First-principles data

Compound; Space group; Method; Remark; Result
K1 Li1 Sb1 Tl1; No. 160; WC; doubtful: the gap is so narrow that the bands may be inverted; hole effective mass m_h* harmonically averaged over directions 0.394 m_e
As2 Ca1 Mg1 Na2; No. 115; r²SCAN; doubtful; hole effective mass m_h* harmonically averaged over directions 2.265 m_e
As1 Ba1 Na1; No. 187; r²SCAN; -; hole effective mass m_h* harmonically averaged over directions 0.132 m_e
TiSiO4; I-4; LDA; doubtful; hole effective mass m_h* harmonically averaged over directions 1.595 m_e
Br4 Hg1 In2 Pb1; No. 12; optB88-vdW; -; hole effective mass m_h* harmonically averaged over directions 0.598 m_e
In1 K1 O8 W2; No. 164; r²SCAN; doubtful; hole effective mass m_h* harmonically averaged over directions 2.771 m_e
Mo2 S1 Se2 Te1; No. 6; MVS; -; hole effective mass m_h* harmonically averaged over directions 1.012 m_e
Nb1 O4 Sc1; No. 88; r²SCAN; -; hole effective mass m_h* harmonically averaged over directions 1.848 m_e
Br1 Cl3 Zn2; No. 25; GLLB-SC; doubtful; hole effective mass m_h* harmonically averaged over directions 1.484 m_e
Al1 As1 Se1 Zn1; No. 160; GGA-PBEsol; -; "hole effective mass m_h* harmonically averaged over directions 0.233 m_e; Hill-averaged shear modulus G_H 34.23 GPa; VRH Young's modulus 88.01 GPa; single-crystal elastic constant C11 121.1 GPa; single-crystal elastic constant C12 45.46 GPa"
Ca1 O6 Sn2 Sr1; No. 44; r²SCAN; doubtful; hole effective mass m_h* harmonically averaged over directions 1.879 m_e
Ca1 Cd1 O6 Sr1 Te1; No. 8; HLE16; doubtful; hole effective mass m_h* harmonically averaged over directions 3.173 m_e
Li2 N9 Na1; No. 12; LDA; -; hole effective mass m_h* harmonically averaged over directions 2.088 m_e
B3 O6 P1; No. 5; r²SCAN; doubtful; hole effective mass m_h* harmonically averaged over directions 4.788 m_e
Ag2 Ga1 In1 O4; No. 187; r²SCAN; doubtful; hole effective mass m_h* harmonically averaged over directions 1.291 m_e
H1 Se2 Ta1; No. 160; rVV10; -; "hole effective mass m_h* harmonically averaged over directions 1.275 m_e; Hill-averaged shear modulus G_H 30.10 GPa; VRH Young's modulus 75.84 GPa; single-crystal elastic constant C11 185.2 GPa; single-crystal elastic constant C12 55.84 GPa"
Ca1 Cs1 P1; No. 129; PBEsol+SOC; -; hole effective mass m_h* harmonically averaged over directions 1.090 m_e
Ag1 Al2 Au1 O4; No. 187; GGA-PBEsol; -; "hole effective mass m_h* harmonically averaged over directions 0.434 m_e; Hill-averaged shear modulus G_H 69.31 GPa; VRH Young's modulus 184.5 GPa; single-crystal elastic constant C11 309.9 GPa; single-crystal elastic constant C12 93.13 GPa"
Cs1 Nb1 Se4 Tl2; No. 121; r²SCAN; -; hole effective mass m_h* harmonically averaged over directions 0.615 m_e
Cl4 K1 Na1 Tl2; No. 10; GGA-PBEsol; -; "hole effective mass m_h* harmonically averaged over directions 1.022 m_e; Hill-averaged shear modulus G_H 9.38 GPa; VRH Young's modulus 24.60 GPa; VRH Poisson's ratio 0.312; longitudinal wave speed c_L in a polycrystal 2.797 km s⁻¹"
Ba3 La4 O9; No. 148; GGA-PBEsol; doubtful; hole effective mass m_h* harmonically averaged over directions 1.838 m_e
Ag1 K1 Rb1 Sb1; No. 40; r²SCAN+D4; -; hole effective mass m_h* harmonically averaged over directions 1.727 m_e
Bi1 La3 O12 Sc4; No. 1; r²SCAN; -; "hole effective mass m_h* harmonically averaged over directions 3.207 m_e; Hill-averaged shear modulus G_H 74.81 GPa; VRH Young's modulus 189.7 GPa; largest normal-mode wavenumber at the simulation cell's Brillouin-zone center 693.6 cm⁻¹; excess enthalpy over a mechanical mixture of Cc ScBiO3 and Cc ScLaO3 7.253 meV/atom; VRH Poisson's ratio 0.268"
Hg1 S6 Te2 Zn7; No. 156; r²SCAN; -; hole effective mass m_h* harmonically averaged over directions 0.304 m_e